compound; symmetry; functional; result
LiNiPdO4; Imma; r2SCAN+U; "Li-site V_zz 0.033 ×10²¹ V/m²; η_Q(Li) 0.92; magnitude of the Li quadrupole coupling constant 0.032 MHz; highest zero-field quadrupole resonance frequency of the Li nuclei 0.018 MHz; Ni-site V_zz -6.17 ×10²¹ V/m²; η_Q(Ni) 0.26"
Mg2InSn2; Cmmm; r²SCAN; "ε″ (interband, 0.5 eV) 42; ε″ (interband, 0.75 eV) 20; ε″ (interband, 1 eV) 21; ε″ (interband, 1.25 eV) 38; ε″ (interband, 1.5 eV) 22; ε″ (interband, 2 eV) 13"